Computed values

Cl1 Cu2 I1 (I-42d), ion: Cu, by: vacancy by the learned potential PET-MAD (on structures that it relaxed and DFT didn't) → Cu vacancy migration barrier from a machine-learned potential 0.09 eV, activation energy for copper migration in all three dimensions by the vacancy mechanism, from a machine-learned interatomic potential 0.09 eV
Cu3AsS4 (Pmn21), ion: Cu, by: vacancy by the learned potential PET-MAD (on structures that it relaxed and DFT didn't) → Cu vacancy migration barrier from a machine-learned potential 0.88 eV, activation energy for copper migration in all three dimensions by the vacancy mechanism, from a machine-learned interatomic potential 0.89 eV